Crystal & System & Method & Remark & Core-level C 1s binding energy (from the vacuum level of the adsorbate-free surface, calibrated to one measured line) [eV] \\
\hline
(101) surface of α-cristobalite SiO$_{2}$ with a single-silanol density of 4.9 nm⁻² & C atom (in C3H8AlO2; bonded to H, O and 2 C) of the adsorbed product of the step O-AlMe(OiPr)* + H2O → O-Al(OH)(OiPr)* + CH4 (earlier: AlMe2(OiPr) monomer binds at O-H and loses Me as CH4), coverage = 0.61/nm2 & r2SCAN ΔSCF on r2SCAN+rVV10 geometries & its lab check passed, but had no case like this; the product may have lower forms & 291.72 \\